First-principles data

Task: estimate the transition-state theory on rev-vdW-DF2//r2SCAN+rVV10 result for the reaction N-H* + ZrCp(NMe2)3 → N-Zr(NMe2)3* + CpH (ZrCp(NMe2)3 = (cyclopentadienyl)tris(dimethylamido)zirconium) on amorphous Si<sub>3</sub>N<sub>4</sub> with 4.3 NH<sub>2</sub> and 4.3 NH per 100 Å² of surface (1.16 nm² surface unit cell, gas-phase pressure of 10 Pa) (remark: this method missed its lab check on sticking probabilities; includes a surface proton's move; its edge-sharing tetrahedra may be unusually reactive; one patch of a glass that a learned potential made; the slab has a lower form; with estimated vibrations).
Answer: log10 of the net rate per site in s⁻¹ at 150 °C, ignoring competing reactions -9.9, log10 of the net rate per site in s⁻¹ at 250 °C, ignoring competing reactions -8.8, log10 of the net rate per site in s⁻¹ at 350 °C, ignoring competing reactions -8.1 and log10 of the net rate per site in s⁻¹ at 450 °C, ignoring competing reactions -7.5

Task: estimate the transition-state theory on HSE06-D3(BJ)//r2SCAN+rVV10 result for the reaction O-[C4H12NSi]* + CoCp2 → O-Co(C5H5)* + [C4H12NSi]C5H5 (CoCp2 = bis(cyclopentadienyl)cobalt) at a full inhibitor layer of bis(dimethylamino)dimethylsilane (bound by SiMe2(NMe2)2 + H* → SiC4H12N* + C2H7N; 2.1 per nm²), less one molecule per cell, on a-SiO<sub>2</sub> (4.1 OH/nm²) (1.45 nm² surface unit cell, gas-phase pressure of 10 Pa) (remark: not checked against measurements; from a constrained structure, not a true saddle; one patch of a glass that a learned potential made; the final products' energy is unknown; the reference layer relaxed to a lower form; the slab has a lower form; with estimated vibrations).
Answer: log10 of the net rate per site in s⁻¹ at 150 °C, ignoring competing reactions -35.1, log10 of the net rate per site in s⁻¹ at 250 °C, ignoring competing reactions -28.6 and log10 of the net rate per site in s⁻¹ at 350 °C, ignoring competing reactions -24.1

Q: What does transition-state theory on rev-vdW-DF2//r2SCAN+rVV10 give for the reaction MoCl5 → MoCl4* + Cl* at a full inhibitor layer of (dimethylamino)trimethylsilane (bound by SiMe3(NMe2) + H* → SiC3H9* + C2H7N; 3.4 per nm²) on a-TiO<sub>2</sub> (4.1 OH/nm²) (1.46 nm² surface unit cell, gas-phase pressure of 10 Pa) (remark: not checked against measurements; from a constrained structure, not a true saddle; one patch of a glass that a learned potential made; the product can fall back, so it assumes a further step that takes 1 s; the top may be a constrained point on the way into the layer; with estimated vibrations)?
A: The log10 of the net rate per site in s⁻¹ at 250 °C, ignoring competing reactions is -11.3, the log10 of the net rate per site in s⁻¹ at 400 °C, ignoring competing reactions is -11.9 and the log10 of the net rate per site in s⁻¹ at 550 °C, ignoring competing reactions is -12.3.

Task: estimate the transition-state theory on r2SCAN+rVV10 result for the reaction [C2H5O]* + Ru(EtCp)2 → EtCp* + [C2H5O]Ru(EtCp) (Ru(EtCp)2 = bis(ethylcyclopentadienyl)ruthenium) at a full inhibitor layer of ethanol (bound by EtOH → C2H5O* + ½ H2; 5.7 per nm²) on Ru(0001) (clean surface) (1.57 nm² surface unit cell, gas-phase pressure of 10 Pa) (remark: not checked against measurements; from a constrained structure, not a true saddle; the separated products may be too high; the top may be a constrained point on the way into the layer; with estimated vibrations).
Answer: log10 of the net rate per site in s⁻¹ at 150 °C, ignoring competing reactions -27.6, log10 of the net rate per site in s⁻¹ at 250 °C, ignoring competing reactions -21.7 and log10 of the net rate per site in s⁻¹ at 350 °C, ignoring competing reactions -18.0

Q: What does transition-state theory on r2SCAN+rVV10 give for the reaction SnCl4 → SnCl3* + Cl* on a-HfO<sub>2</sub> (6.7 OH/nm²) (1.19 nm² surface unit cell, gas-phase pressure of 10 Pa) (remark: this method missed its lab check on sticking probabilities; one patch of a glass that a learned potential made; the product can fall back, so it assumes a further step that takes 1 s)?
A: The log10 of the net rate per site in s⁻¹ at 150 °C, ignoring competing reactions is -5.2, the log10 of the net rate per site in s⁻¹ at 250 °C, ignoring competing reactions is -4.2, the log10 of the net rate per site in s⁻¹ at 350 °C, ignoring competing reactions is -3.6 and the log10 of the net rate per site in s⁻¹ at 450 °C, ignoring competing reactions is -3.1.

Task: estimate the transition-state theory on r2SCAN+rVV10 result for the reaction Ta(NMe2)5 → C10H29N5Ta* + H* (by C-H scission; Ta(NMe2)5 = pentakis(dimethylamido)tantalum) at a full inhibitor layer of butanethiol (bound by BuSH → C4H9S* + ½ H2; 6.1 per nm²) on bare Cu(111) (1.48 nm² cell, gas at 10 Pa) (remark: not checked against measurements; a surface atom is drawn up, over an unknown barrier; from a constrained structure, not a true saddle; the final products' energy is unknown; with estimated vibrations).
Answer: log10 of the net rate per site in s⁻¹ at 150 °C, ignoring competing reactions -59.3, log10 of the net rate per site in s⁻¹ at 250 °C, ignoring competing reactions -48.3 and log10 of the net rate per site in s⁻¹ at 350 °C, ignoring competing reactions -40.8

Task: estimate the transition-state theory on r2SCAN+rVV10 result for the reaction [C4H9S]* + Mo(MeCp)(CO)2(NO) → [C4H9S]Mo(MeCp)(CO)(NO)* + CO (Mo(MeCp)(CO)2(NO) = dicarbonyl(methylcyclopentadienyl)(nitrosyl)molybdenum) at a full inhibitor layer of butanethiol (bound by BuSH → C4H9S* + ½ H2; 5.6 per nm²) on bare TiN(100) surface (1.78 nm² surface unit cell, gas-phase pressure of 10 Pa) (remark: not checked against measurements; from a constrained structure, not a true saddle; the final products' energy is unknown; the reference layer relaxed to a lower form; with estimated vibrations).
Answer: log10 of the net rate per site in s⁻¹ at 150 °C, ignoring competing reactions -48.6, log10 of the net rate per site in s⁻¹ at 250 °C, ignoring competing reactions -40.0 and log10 of the net rate per site in s⁻¹ at 350 °C, ignoring competing reactions -34.1

Q: What does transition-state theory on ωB97M-V//r2SCAN+rVV10 give for the reaction [C2H3O2]* + MoO2Cl2 → Cl* + [C2H3O2]MoO2Cl* at a full inhibitor layer of acetic acid (bound by AcOH + OH* → C2H3O2* + H2O; 3.9 per nm²), less one molecule per cell, on a-Ta<sub>2</sub>O<sub>5</sub> (4.7 OH/nm²) (1.27 nm² surface unit cell, gas-phase pressure of 10 Pa) (remark: not checked against measurements; in the adsorbed product the ligand only bridges to the surface; one patch of a glass that a learned potential made; the product can fall back, so it assumes a further step that takes 1 s; the slab has a lower form; with estimated vibrations)?
A: The log10 of the net rate per site in s⁻¹ at 250 °C, ignoring competing reactions is -4.6, the log10 of the net rate per site in s⁻¹ at 400 °C, ignoring competing reactions is -4.6 and the log10 of the net rate per site in s⁻¹ at 550 °C, ignoring competing reactions is -6.3.

Q: What does transition-state theory on rev-vdW-DF2//r2SCAN+rVV10 give for the reaction OH* + BuSH → SBu* + H2O (BuSH = butanethiol) on a-InGaZnO<sub>4</sub> (6.9 OH/nm²) (1.16 nm² surface unit cell, gas-phase pressure of 10 Pa) (remark: this method missed its lab check on sticking probabilities; one patch of a glass that a learned potential made; the slab has a lower form)?
A: The log10 of the net rate per site in s⁻¹ at 150 °C, ignoring competing reactions is 4.0, the log10 of the net rate per site in s⁻¹ at 250 °C, ignoring competing reactions is 3.1, the log10 of the net rate per site in s⁻¹ at 350 °C, ignoring competing reactions is 2.5 and the log10 of the net rate per site in s⁻¹ at 450 °C, ignoring competing reactions is 2.1.

Task: estimate the transition-state theory on rev-vdW-DF2//r2SCAN+rVV10 result for the reaction N-H* + Mo(NtBu)2(NMe2)2 → N-Mo(NtBu)(NHtBu)(NMe2)2* (Mo(NtBu)2(NMe2)2 = bis(tert-butylimido)bis(dimethylamido)molybdenum) on AlN(0001) with three NH<sub>2</sub> and one NH<sub>3</sub> per four surface Al atoms (1.00 nm² surface unit cell, gas-phase pressure of 10 Pa) (remark: this method missed its lab check on sticking probabilities; a lower path may exist; crowded by its periodic images; the polar slab has an unscreened field; the product can fall back, so it assumes a further step that takes 1 s; the saddle may be that of another motion; with estimated vibrations).
Answer: log10 of the net rate per site in s⁻¹ at 150 °C, ignoring competing reactions -29.1, log10 of the net rate per site in s⁻¹ at 250 °C, ignoring competing reactions -27.2, log10 of the net rate per site in s⁻¹ at 350 °C, ignoring competing reactions -25.9 and log10 of the net rate per site in s⁻¹ at 450 °C, ignoring competing reactions -25.0

Q: What does transition-state theory on rev-vdW-DF2//r2SCAN+rVV10 give for the reaction Ru(tmm)(CO)3 → C7H5O3Ru* + H* (by C-H scission, and then H2O leaves to the gas, taking the surface's OH with it; Ru(tmm)(CO)3 = tricarbonyl(trimethylenemethane)ruthenium) on native cobalt oxide, modelled as wurtzite CoO(0001) with 5.7 bridging OH/nm² (1.40 nm² surface unit cell, gas-phase pressure of 10 Pa) (remark: this method missed its lab check on sticking probabilities; a lower path may exist; an upper limit; this method nearly closes the oxide's gap; with estimated vibrations)?
A: The log10 of the net rate per site in s⁻¹ at 150 °C, ignoring competing reactions is -7.8, the log10 of the net rate per site in s⁻¹ at 250 °C, ignoring competing reactions is -5.8, the log10 of the net rate per site in s⁻¹ at 350 °C, ignoring competing reactions is -4.4 and the log10 of the net rate per site in s⁻¹ at 450 °C, ignoring competing reactions is -3.5.

Task: estimate the transition-state theory on HSE06-D3(BJ)//r2SCAN+rVV10 result for the reaction [C2H5O]* + Ru(EtCp)2 → EtCp* + [C2H5O]Ru(EtCp) (Ru(EtCp)2 = bis(ethylcyclopentadienyl)ruthenium) at a full inhibitor layer of ethanol (bound by EtOH + OH* → C2H5O* + H2O; 5.4 per nm²) on a-Al<sub>2</sub>O<sub>3</sub> (7.2 OH/nm²) (1.11 nm² surface unit cell, gas-phase pressure of 10 Pa) (remark: not checked against measurements; from a constrained structure, not a true saddle; one patch of a glass that a learned potential made; the final products' energy is unknown; the slab has a lower form; with estimated vibrations).
Answer: log10 of the net rate per site in s⁻¹ at 150 °C, ignoring competing reactions -55.2, log10 of the net rate per site in s⁻¹ at 250 °C, ignoring competing reactions -45.1 and log10 of the net rate per site in s⁻¹ at 350 °C, ignoring competing reactions -38.3

Q: What does transition-state theory on rev-vdW-DF2//r2SCAN+rVV10 give for the reaction BuCCH → C6H9* + H* (by C-H scission; BuCCH = 1-hexyne) on Mo(110) (clean surface) (1.12 nm² surface unit cell, gas-phase pressure of 10 Pa) (remark: this method missed its lab check on sticking probabilities; assumes that the H is carried off)?
A: The log10 of the net rate per site in s⁻¹ at 150 °C, ignoring competing reactions is 2.2, the log10 of the net rate per site in s⁻¹ at 250 °C, ignoring competing reactions is 4.1, the log10 of the net rate per site in s⁻¹ at 350 °C, ignoring competing reactions is 4.4 and the log10 of the net rate per site in s⁻¹ at 450 °C, ignoring competing reactions is 4.3.

Task: estimate the transition-state theory on rev-vdW-DF2//r2SCAN+rVV10 result for the reaction [C5H7O2]* + Ta(NMe2)5 → NMe2* + [C5H7O2]Ta(NMe2)4* (Ta(NMe2)5 = pentakis(dimethylamido)tantalum) at a full inhibitor layer of acetylacetone (enol) (bound by Hacac → C5H7O2* + ½ H2; 2.7 per nm²), less one molecule per cell, on bare W(110) (1.48 nm² cell, gas at 10 Pa) (remark: not checked against measurements; from a constrained structure, not a true saddle; the final products' energy is unknown; with estimated vibrations).
Answer: log10 of the net rate per site in s⁻¹ at 150 °C, ignoring competing reactions -35.2, log10 of the net rate per site in s⁻¹ at 250 °C, ignoring competing reactions -29.7 and log10 of the net rate per site in s⁻¹ at 350 °C, ignoring competing reactions -25.9

Q: What does transition-state theory on rev-vdW-DF2//r2SCAN+rVV10 give for the reaction Ru(EtCp)2 → C14H17Ru* + H* (by C-H scission; Ru(EtCp)2 = bis(ethylcyclopentadienyl)ruthenium) on Co(0001) (clean surface) (0.84 nm² surface unit cell, gas-phase pressure of 10 Pa) (remark: this method missed its lab check on sticking probabilities; a lower, reacted state exists; assumes that the H is carried off; crowded by its periodic images; the saddle may be that of another motion; with estimated vibrations)?
A: The log10 of the net rate per site in s⁻¹ at 150 °C, ignoring competing reactions is 3.8, the log10 of the net rate per site in s⁻¹ at 250 °C, ignoring competing reactions is 3.0, the log10 of the net rate per site in s⁻¹ at 350 °C, ignoring competing reactions is 2.3 and the log10 of the net rate per site in s⁻¹ at 450 °C, ignoring competing reactions is 1.9.